Crystal & Symmetry & System & Method & Remark & Result \\
\hline
Ti$_3$CuAl$_2$ & P3m1, trigonal & - & PET-OMAD-S (machine-learned potential) & - & min. optical phonon freq. at Γ (imag. as negative) 62.72 cm⁻¹ \\
KY2NbO6 & C2/m & - & DFT-PBEsol & - & bulk elastic modulus 115 GPa \\
AlZr4InC2 & P-6m2 & on the lattice of MgZr4InC2 & DFT-r2SCAN & - & resistivity ρ at 300 K 21.1 μΩ-cm \\
YCu$_3$Al$_2$ & P6/mmm, hexagonal & - & BEEF-vdW & - & D(E) averaged from about 0.2 eV below to about 0.2 eV above E$_F$ 0.474 states/eV per atom \\
NbV2MoB4 & Amm2 & - & r2SCAN+D3(BJ) & - & volume 9.8 Å^3/atom \\
Ta5Nb3Pt4 & I4mm & - & DFT-r2SCAN & - & formation energy -0.47 eV atom⁻¹ \\
wurtzite InP & P6$_3$mc, hexagonal & +0.5% uniaxial strain along [1-100] & DFT-r2SCAN & - & ⟨ε$_⊥$⟩ -0.137 % \\
Ca$_5$MgGe$_2$O$_2$ & Imm2, orthorhombic & - & DFT-r2SCAN & - & highest phonon frequency at q = 0 for the cell used in the calculation 399.1 cm⁻¹ \\
CaRu$_2$Al$_3$ & P4/mmm, tetragonal & - & r2SCAN+rVV10 & - & formation energy -0.53 eV atom⁻¹ \\
thortveitite-type Sc$_2$Si$_2$O$_7$ & - & - & MS1 & - & calculated direct gap E$_g$,dir 5.141 eV \\
Hf3VC2Si2 & P3m1 & - & r2SCAN+rVV10 & - & magnetic moment per atom 0.09 μB/atom \\
Cd4SnTe5 & Imm2 & - & DFT-r2SCAN & - & formation energy -0.43 eV atom⁻¹ \\
FeNiP & P$\bar{6}$2m, hexagonal & +5.4% shear strain between [11-20] and [0001] & DFT-r2SCAN & without LO-TO splitting & top zone-centre optical mode 425 cm⁻¹ \\
HfNI & P4/nmm, tetragonal & - & MACE-MPA-0+D3(BJ) (machine-learned potential) & - & formation energy -1.57 eV atom⁻¹ \\
HgGaAlS$_3$Se & P1, triclinic & -2% biaxial strain in the (010) plane & MS2 & - & calculated direct gap E$_g$,dir 1.970 eV \\
MoPt$_2$Se$_4$Te$_2$ & C2/m, monoclinic & - & r2SCAN+rVV10 & without LO-TO splitting & top zone-centre optical mode 210 cm⁻¹ \\